First-principles data

CaCdF₄ [Pmmn], antimony-on-calcium substitution, 1 in 4 | GGA-PBE | a-axis length 3.885 Å | b 5.554 Å | unit-cell parameter c 7.973 Å | avg. dopant–NN distance (8 neighbors) 2.349 Å | ΔV_atom/V_atom 3.718 %